Simulation summary

interstitial H near the interface of amorphous La2O3 on amorphous SiO2 (5.3 Å into the amorphous La2O3 from interface 2, bonded to 1 O at charge +1, bonded to 3 La at charge -1) was studied in HSE06 (remark: one site in one model; the H stays a proton, with its electrons on the stack's own atoms; this method missed its lab check), where its isotropic La-139 hyperfine coupling of the atom with the most spin (charge state 0) equals 171.9 MHz.